Calculated properties

At the PBE+D3(BJ) level, zinc-blende InP (space group F-43m) shows a directionally averaged hole effective mass (harmonic mean) of 0.110 m_e. As measured, it has a hole mass of 0.6 m_e (zincblende).